First-principles data

crystal, space group, functional, enthalpy of formation [eV atom⁻¹], observed
Sc5Ta5Os6Pt2, P4mm, DFT (r2SCAN), -0.70, -
CrOCl (chromium(III) oxychloride), Pmmn, DFT (r2SCAN), -2.01, formation enthalpy = -566.47 kJ/mol (298 K)